Computed values

According to rev-vdW-DF2//r2SCAN+rVV10, an inhibitor layer of acetic acid (bound by AcOH + OH* → C2H3O2* + H2O) on a-SiO2 with an OH site density of 4.1 sites/nm² (1.45 nm² surface unit cell) (remark: r2SCAN+rVV10 missed its lab check on layers' densities and losses; one patch of a glass that a learned potential made; the slab has a lower form) has an areal density at saturation (limit: no sites left, or further molecules bound more than 0.5 eV less strongly than the first) of 3.4 molecules per nm².
According to RPBE//r2SCAN+rVV10, an inhibitor layer of FC6H4NH2 (bound by FC6H4NH2 → C6H5NF* + ½ H2) on clean (110) surface of molybdenum (1.54 nm² surface unit cell) (remark: r2SCAN+rVV10 missed its lab check on layers' densities and losses; the full layer is bonded otherwise than a lone molecule) has an areal density at saturation (limit: no sites left, or further molecules bound more than 2.0 eV less strongly than the first) of 3.3 molecules per nm².
According to ωB97M-V//r2SCAN+rVV10, an inhibitor layer of phenylphosphonic acid (bound by PhPO3H2 + OH* → PC6H5O3* + H* + H2O) on amorphous HfO2 with 6.7 OH per nm² (1.19 nm² cell) (remark: r2SCAN+rVV10 missed its lab check on layers' densities and losses; one patch of a glass that a learned potential made; the first product reacted further) has an areal density at saturation (limit: no sites left, or further molecules bound more than 1.0 eV less strongly than the first) of 3.3 molecules per nm².
At the optB88-vdW//r2SCAN+rVV10 level, an inhibitor layer of thiophene (bound by thiophene → C4H3S* + ½ H2) on clean (111) surface of copper (1.48 nm² surface unit cell) (remark: r2SCAN+rVV10 missed its lab check on layers' densities and losses; the full layer is unfavourable at 200 °C and 100 Pa) shows an areal density at saturation (limit: no sites left, or further molecules bound more than 0.5 eV less strongly than the first) of 4.7 molecules per nm².
At the ωB97M-V//r2SCAN+rVV10 level, an inhibitor layer of 1,2,4-triazole (bound by triazole + OH* → C2H2N3* + H2O) on a-Al2O3 with an OH site density of 7.2 sites/nm² (1.11 nm² surface unit cell) (remark: r2SCAN+rVV10 missed its lab check on layers' densities and losses; another form might fill its gaps; one patch of a glass that a learned potential made; sensitive to the site; some protons have moved; the slab has a lower form) shows an areal density at saturation (limit: no sites left, or further molecules bound more than 0.6 eV less strongly than the first) of 2.7 molecules per nm².
At the rev-vdW-DF2//r2SCAN+rVV10 level, an inhibitor layer of phenylphosphonic acid (bound by PhPO3H2 → PC6H6O3* + ½ H2) on clean (110) surface of tungsten (1.48 nm² surface unit cell) (remark: r2SCAN+rVV10 missed its lab check on layers' densities and losses) shows an areal density at saturation (limit: no sites left, or further molecules bound more than 2.0 eV less strongly than the first) of 2.0 molecules per nm².